First-principles data

VCu₂ (space group Immm, orthorhombic) by WC → density of states within about 0.2 eV of the Fermi level 0.696 states/eV per atom, mean Fermi velocity 2.700 10⁵ m/s